Computed values

Compound, System, Method, Remark, "Height of the monolayer's topmost atom above that of the uncoated surface, excluding hydrogen atoms [Å]"
uncoated θ-TaN(0001) whose outermost layer is Ta, "ordered monolayer of the carboxylic acid C19H38O2 (R-COOH → RCOO* + ½ H2, R = octadecyl), 3.84 molecules per nm², 2 per cell", rev-vdW-DF2, "this kind of calculation missed its lab check; a carboxylate has bent over, and binds through its carbon too; a packing with broken molecules is lower, so the layer may not last", 17.7
bare RuAl(110), "ordered monolayer of the alcohol C8H18O (R-OH → RO* + ½ H2, R = octyl), 3.99 molecules per nm², 1 per cell", rev-vdW-DF2, this kind of calculation missed its lab check; r2SCAN+rVV10's magnetism here may be an artefact, 8.8
bare GaN(10-10), "ordered monolayer of the phosphonic acid C11H25O4P (R-PO(OH)2 → RPO3H* + H*, R = 11-hydroxyundecyl, H* on a surface anion), 4.06 molecules per nm², 2 per cell", rev-vdW-DF2, "this kind of calculation missed its lab check; protons moved, so the layer isn't quite the equation's product", 14.0
bare Ir(111) substrate, "ordered monolayer of the phosphonic acid C12H11O3P (R-PO(OH)2 → RPO3H* + ½ H2, R = biphenyl-4-yl), 4.49 molecules per nm², 2 per cell", rev-vdW-DF2, this kind of calculation missed its lab check, 11.4
bare Co(0001) substrate, "ordered monolayer of the alcohol C12H26O (R-OH → RO* + ½ H2, R = dodecyl), 3.81 molecules per nm², 1 per cell", rev-vdW-DF2, this kind of calculation missed its lab check, 12.3
bare AlN(10-10), "ordered monolayer of the carboxylic acid C13H23F3O2 (R-COOH → RCOO* + H*, R = 12,12,12-trifluorododecyl, H* on a surface anion), 4.32 molecules per nm², 2 per cell", rev-vdW-DF2, this kind of calculation missed its lab check, 15.6
"bare tetragonal SrTiO3(001), SrO-ended", "ordered monolayer of the alcohol C12H26O (R-OH → RO* + H*, R = dodecyl, H* on a surface anion), 3.3 molecules per nm², 1 per cell", rev-vdW-DF2, this kind of calculation missed its lab check, 10.5
bare Al(111), "ordered monolayer of the phosphonic acid C11H25O4P (R-PO(OH)2 → RPO3H* + ½ H2, R = 11-hydroxyundecyl), 4.15 molecules per nm², 2 per cell", rev-vdW-DF2, this kind of calculation missed its lab check, 14.5
bare wurtzite ZnO(10-10), "ordered monolayer of the phosphonic acid C11H26NO3P (R-PO(OH)2 → RPO3H* + H*, R = 11-aminoundecyl, H* on a surface anion), 2.98 molecules per nm², 1 per cell", rev-vdW-DF2, this kind of calculation missed its lab check, 11.6
(110)-oriented silicon passivated with one hydrogen atom on each topmost atom, "ordered monolayer of the alkene C20H40 (Si-H* + R-CH=CH2 → Si-CH2CH2R*, R = octadecyl), 3.19 molecules per nm², 2 per cell", rev-vdW-DF2, this kind of calculation missed its lab check, 16.1
bare Pt(111) substrate, "ordered monolayer of the phosphonic acid C10H6F17O3P (R-PO(OH)2 → RPO3* + H2, R = 1H,1H,2H,2H-perfluorodecyl), 3 molecules per nm², 1 per cell", rev-vdW-DF2, this kind of calculation missed its lab check, 13.4
bare ZrN(100) surface, "ordered monolayer of the amine C18H39N (R-NH2 → RNH2*, R = octadecyl), 3.18 molecules per nm², 1 per cell", rev-vdW-DF2, this kind of calculation missed its lab check, 14.8
bare Ni(111) substrate, "ordered monolayer of the carboxylic acid C13H26O2 (R-COOH → RCOO* + ½ H2, R = dodecyl), 5.5 molecules per nm², 2 per cell", rev-vdW-DF2, this kind of calculation missed its lab check, 16.9
bare NiAl(110), "ordered monolayer of the carboxylic acid C7H5F9O2 (R-COOH → RCOO* + ½ H2, R = 1H,1H,2H,2H-perfluorohexyl), 3.46 molecules per nm², 2 per cell", rev-vdW-DF2, this kind of calculation missed its lab check, 9.9
bare Rh(111) substrate, "ordered monolayer of the phosphonic acid C6H6F9O3P (R-PO(OH)2 → RPO3H* + ½ H2, R = 1H,1H,2H,2H-perfluorohexyl), 2.3 molecules per nm², 1 per cell", rev-vdW-DF2, this kind of calculation missed its lab check, 8.5
bare Nb(110) substrate, "ordered monolayer of the thiol C18H38S (R-SH → RS* + ½ H2, R = octadecyl), 5.21 molecules per nm², 2 per cell", rev-vdW-DF2, this kind of calculation missed its lab check, 23.0
4H-SiC(0001) slab whose top Si atoms each carry one OH, "ordered monolayer of the aminosilane C16H21NSi (O-H* + R-SiMe2(NMe2) → O-SiMe2R* + HNMe2, R = biphenyl-4-yl), 2.04 molecules per nm², 1 per cell", rev-vdW-DF2, this kind of calculation missed its lab check; on the hexagonally stacked one of this polytype's two terraces; the reference surface relaxed to a lower form, 6.9
bare Ta(110), "ordered monolayer of the thiol C18H38S (R-SH → RS* + ½ H2, R = octadecyl), 4.35 molecules per nm², 1 per cell", rev-vdW-DF2, this kind of calculation missed its lab check, 20.4
bare Re(0001), "ordered monolayer of the thiol C8H18S (R-SH → RS* + ½ H2, R = octyl), 5.08 molecules per nm², 1 per cell", rev-vdW-DF2, this kind of calculation missed its lab check, 11.3
hydroxylated monoclinic ZrO2 (-111) with a bridging OH coverage of 4.5 per nm², "ordered monolayer of the aminosilane C22H49NSi (O-H* + R-SiMe2(NMe2) → O-SiMe2R* + HNMe2, R = octadecyl), 2.25 molecules per nm², 1 per cell", rev-vdW-DF2, this kind of calculation missed its lab check; includes a rearrangement of the surface, 11.5
bare rutile GeO2(110), "ordered monolayer of C6H6O (R-OH → RO* + H*, R = phenyl, H* on a surface anion), 3.74 molecules per nm², 2 per cell", rev-vdW-DF2, this kind of calculation missed its lab check; sensitive to the slab's thickness, 4.1
clean α-Al2O3(1-102) surface, "ordered monolayer of the sulfonic acid C4H10O3S (R-SO3H → RSO3* + H*, R = butyl, H* on a surface anion), 2.74 molecules per nm², 2 per cell", rev-vdW-DF2, this kind of calculation missed its lab check, 5.0
bare Ti(0001) substrate, "ordered monolayer of the amine C8H19N (R-NH2 → RNH2*, R = octyl), 5.39 molecules per nm², 2 per cell", rev-vdW-DF2, "this kind of calculation missed its lab check; r2SCAN+rVV10's magnetism here may be an artefact; without spin, though the layer may be magnetic", 12.0